Simulation summary

tetragonal BaAuGa₃ (#107) was studied in GGA-PBEsol, where its N(E) within ~0.2 eV of E_F equals 0.418 states/eV per atom, its arithmetic mean of the Voigt and Reuss shear moduli equals 32.03 GPa, its VRH-averaged elastic modulus E equals 82.48 GPa, its c11 equals 102.3 GPa, its c12 equals 34.87 GPa and its c13 equals 52.27 GPa.
tI16-B₂CO (at a pressure of 5 GPa) was studied in mTASK, where its calculated E_gap equals 4.24 eV.